HISS gives the oxygen vacancy near the interface between amorphous Al2O3 and ZnO(11-20) (0.8 Å into the amorphous Al2O3 from interface 2, at a site bonded to 2 Al + 1 Zn) (remark: one site in one model; a metastable level in HSE06; not converged with the cell's size; the same calculation in HSE06 missed its lab check) an Et − Ev (+1/0), ZnO of 2.94 eV.